Calculated properties

- Sc2In4O9 (space group P-3c1), Cl on O's site, site 12g at 0.04 0.36 0.92, in the growth that favours it most: r²SCAN with HSE06 band edges (remark: further charges may be stable) defect formation energy at mid-gap 0.78 eV